HSE run on a regular Si-Si bond with added H and OH near the interface of SiO2 on Si(001), 0.2 Å into the amorphous SiO2 from interface 2 (remark: one site in one model; a lower structure may be missing; its depth differs with its charge; not checked against measurements) finished: reaction energy for passivation exchanging atoms with gas-phase H2 and O2, Fermi level at mid-gap of Si, exothermic negative = -2.65 eV, passivation reaction energy (negative if exothermic) from H2O (Fermi level at mid-gap of Si) = -0.03 eV